Calculated properties

Within HSE06, Pd on Sc's site in ScAl7N8 (space group Cm) (an ordered alloy, with the pure elements as reservoirs) (remark: a hybrid suits this metal reservoir poorly; not checked against measurements) is found to have a formation energy (E_F = E_g/2) of 7.17 eV, a defect charge state q (E_F at midgap) of 0.00 e, an E_form at the VBM (q = +2) of 5.24 eV, an E_form at the VBM (q = +1) of 5.79 eV, an E_form at the VBM (q = 0) of 7.17 eV and an E_form at the VBM (q = -1) of 9.90 eV.

Within HSE06 on r2SCAN geometries, an O atom (bonded to 1 In and 3 Zn; 3.05 Å from the defect) at interstitial H (charge -1; as H on metal; nearest metals Zn at 1.6 Å, In at 2.0 Å, In at 2.7 Å, Zn at 2.7 Å and Zn at 2.8 Å) in amorphous In-Zn oxide (In:Zn = 1:1) (remark: such values missed their lab check; a learned potential made the glass; usually not the lowest form at this charge; includes a lasting rearrangement of the glass) is found to have a ¹⁷O quadrupole coupling constant (C_Q) of -1.85 MHz.

Within PBEsol on HSE06 geometries, the gallium-sulfur pair (Ga_Al–S_N) in w-aluminium nitride (charge 0, spin 1/2, about Cs symmetry, nucleus: S with 3 Al at 2.21 to 2.25 Å and 1 Ga at 2.36 Å, part of the defect, 2.36 Å from the atom with the most spin) is found to have a ³³S NQCC of -0.95 MHz and a N↑ − N↓ in the atom's Voronoi cell of -0.002 electrons.

Within DLPNO-CCSD(T)/CBS//B3LYP-D4 plus ωB97M-V/SMD solvation, H2O attack on the Si–Si bond of the silicon model cluster SiH₃–SiH₃ in aqueous solution (extra explicit H2O: 4, medium: pure water, mechanism: associative) (remark: this method missed its lab check; in ωB97M-V/SMD it lies below a neighboring minimum, so is no barrier from that side) is found to have a ΔG‡(TS1) relative to separated reactants (Si–O formation + 2 H transfers, 25 °C) of 129.7 kJ/mol.